the gas-phase dissociative electron attachment e⁻ + ZnCl(StBu) → Zn(StBu) + Cl⁻ was studied in B2GP-PLYP-D3(BJ)//ωB97X-D3(BJ) (remark: not checked against measurements), where its thermochemical onset at 0 K equals 0.93 eV.

the reaction SnCl4(NH3)(g) + e⁻ → SnCl4(g) + NH3⁺(g) + 2e⁻ was studied in r2SCAN-D4//ωB97X-D3(BJ) (remark: not checked against measurements), where its thermochemical onset at 0 K equals 10.59 eV.

Within CCSD(T)//ωB97X-D3(BJ), the gas-phase dissociative electron attachment e⁻ + ZnFBr → ZnBr + F⁻ (remark: not checked against measurements) is found to have a thermochemical onset at 0 K of 1.91 eV.

the gas-phase dissociative ionization e⁻ + GaF(OH)2 → Ga(OH)2⁺ + F + 2 e⁻ was studied in PBE0-D3(BJ)//ωB97X-D3(BJ) (remark: not checked against measurements), where its thermochemical onset at 0 K equals 12.97 eV.

the gas-phase dissociative ionization e⁻ + AlH3(AsH3) → AlH2(AsH3) + H⁺ + 2 e⁻ was studied in PBE0-D3(BJ)//ωB97X-D3(BJ) (remark: not checked against measurements), where its thermochemical onset at 0 K equals 17.01 eV.

Within B2GP-PLYP-D3(BJ)//ωB97X-D3(BJ), the gas-phase dissociative electron attachment e⁻ + TeEtCl → TeCl + C2H5⁻ (remark: not checked against measurements) is found to have a thermochemical onset at 0 K of 2.49 eV.

Within ωB97M-V//ωB97X-D3(BJ), electron-impact dissociative attachment of ReO2F3 gas forming ReOF3 and O⁻ (remark: not checked against measurements) is found to have a thermochemical onset at 0 K of 3.93 eV.

the gas-phase dissociative electron attachment e⁻ + SiMe2Br2 → SiMeBr2 + CH3⁻ was studied in CCSD(T)//ωB97X-D3(BJ) (remark: not checked against measurements), where its thermochemical onset at 0 K equals 3.85 eV.

the gas-phase ion-pair formation e⁻ + PH2(SiMe3) → PH2⁻ + SiMe3⁺ + e⁻ was studied in PBE0-D3(BJ)//ωB97X-D3(BJ) (remark: not checked against measurements), where its thermochemical onset at 0 K equals 8.23 eV.

the gas-phase electron-impact dissociative ionization e + VO(NH2)2 → V(NH2)2⁺ + O + 2e was studied in ωB97M-V//ωB97X-D3(BJ) (remark: not checked against measurements; unsure, as CCSD(T) disagrees), where its thermochemical onset at 0 K equals 13.35 eV.

Within r2SCAN-D4//ωB97X-D3(BJ), the gas-phase dissociative ionization e⁻ + SiEt(NMe2)3 → Si(NMe2)3⁺ + C2H5 + 2 e⁻ (remark: not checked against measurements) is found to have a thermochemical onset at 0 K of 8.35 eV.

the gas-phase dissociative ionization e⁻ + BH2Me → BHMe + H⁺ + 2 e⁻ was studied in ωB97M-V//ωB97X-D3(BJ) (remark: not checked against measurements), where its thermochemical onset at 0 K equals 17.92 eV.